Calculated properties

r²SCAN with HSE06 band edges run on triclinic disilver dimolybdate, N at the O position, 2i position, fractional coordinates 0.14, 0.75, 0.84 finished: number of unpaired electrons in the +3 charge state = 0.00, number of unpaired electrons in the +2 charge state = 1, number of unpaired electrons in the +1 charge state = 0.00, number of unpaired electrons in the 0 charge state = 1, number of unpaired electrons in the -1 charge state = 0.00
r²SCAN with HSE06 band edges run on dilithium cyanamide (space group I4/mmm), Zn at the Li position finished: number of unpaired electrons in the +1 charge state = 0.00, number of unpaired electrons in the 0 charge state = 1, number of unpaired electrons in the -1 charge state = 0.00
r²SCAN with HSE06 band edges run on layered perovskite Ti2Ca3O7, interstitial Ca (remark: further charges may be stable) finished: number of unpaired electrons in the +2 charge state = 0.00, number of unpaired electrons in the +1 charge state = 1
r²SCAN with HSE06 band edges run on Zn4B6O13 (space group I-43m), Li at the Zn position (remark: further charges may be stable) finished: number of unpaired electrons in the 0 charge state = 1, number of unpaired electrons in the -1 charge state = 0.00